With vdW-DF-cx, we obtain for Au8Ag3 (C2/m) (-1.5% biaxial strain in the (001) plane) a density of states within about 0.4 eV of the Fermi energy of 0.262 states/eV per atom, an energy relative to the unstrained structure of 3.785 meV atom⁻¹ and a mean in-plane stress (negative in compression) of -2.441 GPa.

Calculations on ZrTaBSn (P3m1) (on the lattice of ZrTaCSn) with r²SCAN yield a density of states within about 0.4 eV of the Fermi energy of 0.360 states/eV per atom.

Calculations on ZrTiIr4Cu2 (P4/mmm) (at 2 GPa) with vdW-DF2 yield a density of states within about 0.4 eV of the Fermi energy of 0.734 states/eV per atom.

Calculations on Sn4BiAs2 (P1) with r²SCAN yield a density of states within about 0.4 eV of the Fermi energy of 0.246 states/eV per atom.

Calculations on Mg4Ag2Au4InPb (P2/m) with DFT-LDA yield a density of states within about 0.4 eV of the Fermi energy of 0.285 states/eV per atom.

Calculations on ScNi4As2 (P42/mnm) with r²SCAN yield a density of states within about 0.4 eV of the Fermi energy of 0.712 states/eV per atom.

With MS-B86bl, we obtain for Ta3NbCo8Ga4 (Pm-3m) (spins ferromagnetic) a density of states within about 0.4 eV of the Fermi energy of 0.235 states/eV per atom, a spin polarization near the Fermi level of 95.51 % and a largest on-site spin moment of 1.089 Bohr magnetons.

Calculations on Sb3S4 (P63/m) with HSE yield a density of states within about 0.4 eV of the Fermi energy of 0.331 states/eV per atom.

With r2SCAN+rVV10, we obtain for Ca4CoNi3Ga8 (Cm) a density of states within about 0.4 eV of the Fermi energy of 0.491 states/eV per atom.

With GGA-PBEsol, we obtain for LiZrPdGa (P-43m) a density of states within about 0.4 eV of the Fermi energy of 0.278 states/eV per atom.

Calculations on TaNbVWTe8 (Cm) (+1.5% biaxial strain in the (100) plane) with HSE yield a density of states within about 0.4 eV of the Fermi energy of 0.239 states/eV per atom, a spin polarization near the Fermi level of -1.81 % and a largest on-site spin moment of 1.940 Bohr magnetons.

Calculations on TaNb2WSe8 (Pmm2) with PBEsol+SOC yield a density of states within about 0.4 eV of the Fermi energy of 0.577 states/eV per atom.

With WC, we obtain for Pd8Zn2Sb (C2/m) a density of states within about 0.4 eV of the Fermi energy of 0.466 states/eV per atom.

Calculations on VCoSi (Pnma) with r²SCAN yield a density of states within about 0.4 eV of the Fermi energy of 0.622 states/eV per atom.

With r²SCAN, we obtain for TaMoV2GeSi (Pm) a density of states within about 0.4 eV of the Fermi energy of 0.521 states/eV per atom.

With GGA-PBEsol, we obtain for Rb2MnFeC6N6 (Fm-3m) (-1% uniaxial strain along [111]) a density of states within about 0.4 eV of the Fermi energy of 0.265 states/eV per atom, a spin polarization near the Fermi level of -91.10 %, a largest on-site spin moment of 0.801 Bohr magnetons, an energy relative to the unstrained structure of 0.059 meV atom⁻¹ and a longitudinal stress in uniaxial tension (+) or compression (−) of -0.126 GPa.

Calculations on Ca2LuNi7P3 (I-4m2) (on the lattice of Ca2LuPt7P3) with BLYP yield a density of states within about 0.4 eV of the Fermi energy of 0.650 states/eV per atom.

Calculations on HfGa2-type TiAl2 (-2.4% biaxial strain in the (100) plane) with TASK yield a density of states within about 0.4 eV of the Fermi energy of 0.370 states/eV per atom.

Calculations on HfTi3Se8 (C2/m) (-0.75% biaxial strain in the (001) plane) with GFN1-xTB (tight binding) (remark: doubtful: it relaxed to a cell whose proportions differ from the given one's by over 8%) yield a density of states within about 0.4 eV of the Fermi energy of 1.621 states/eV per atom, an energy relative to the unstrained structure of 0.964 meV atom⁻¹ and a mean in-plane stress (negative in compression) of -0.949 GPa.

With GGA-PBEsol, we obtain for Ti4GaC3 MAX phase (+2% biaxial strain in the (0001) plane, other dimensions held) a density of states within about 0.4 eV of the Fermi energy of 0.268 states/eV per atom, an energy relative to the unstrained structure of 13.70 meV atom⁻¹ and a mean in-plane stress (negative in compression) of 9.139 GPa.

Calculations on lead(IV) oxide (Pnma) with OFR2 yield a density of states within about 0.4 eV of the Fermi energy of 0.590 states/eV per atom.

Calculations on WNb3S7Te (Pm) (at 3 GPa) with HSE yield a density of states within about 0.4 eV of the Fermi energy of 0.383 states/eV per atom.

Calculations on Ba2TiRuO6 (P4/mmm) (P4/mmm order with 33% unlike pairs) with HSE yield a density of states within about 0.4 eV of the Fermi energy of 0.293 states/eV per atom.

With GGA-PBEsol, we obtain for LaZnHfAs3 (P21/m) (+2.4% uniaxial strain along [001], other dimensions held) a density of states within about 0.4 eV of the Fermi energy of 0.147 states/eV per atom, an energy relative to the unstrained structure of 4.618 meV atom⁻¹ and a longitudinal stress in uniaxial tension (+) or compression (−) of 2.784 GPa.

Calculations on Ni2SbPO8 (Imm2) with r2SCAN+rVV10 yield a density of states within about 0.4 eV of the Fermi energy of 0.145 states/eV per atom, a spin polarization near the Fermi level of 71.84 % and a largest on-site spin moment of 1.061 Bohr magnetons.

With HSE, we obtain for MnFe3Ni12 (P4/mmm) a density of states within about 0.4 eV of the Fermi energy of 0.171 states/eV per atom, a spin polarization near the Fermi level of 15.74 % and a largest on-site spin moment of 3.877 Bohr magnetons.

Calculations on Nb3AlN2 (P63/mmc) (-2% biaxial strain in the (0001) plane) with SCAN+rVV10 yield a density of states within about 0.4 eV of the Fermi energy of 0.604 states/eV per atom.

Calculations on MnFe5CoGe (P2/m) (+3% biaxial strain in the (100) plane) with r²SCAN (remark: doubtful: the average over energy may be far from the value at the Fermi level itself, and can even change the other way) yield a density of states within about 0.4 eV of the Fermi energy of 0.647 states/eV per atom.

Calculations on Cu2InSeS2 (Cc) with vdW-DF-cx yield a density of states within about 0.4 eV of the Fermi energy of 0.468 states/eV per atom.

Calculations on TiMo2Co (Imm2) (spins up-down-up-down) with r²SCAN yield a density of states within about 0.4 eV of the Fermi energy of 0.741 states/eV per atom and a largest on-site spin moment of 1.544 Bohr magnetons.

With OFR2, we obtain for Sc8In2AlGa (Imm2) (+4.5% biaxial strain in the (100) plane) a density of states within about 0.4 eV of the Fermi energy of 1.123 states/eV per atom.

Calculations on Ge3Si2C (P3m1) (+1.5% uniaxial strain along [0001]) with HSE yield a density of states within about 0.4 eV of the Fermi energy of 0.064 states/eV per atom.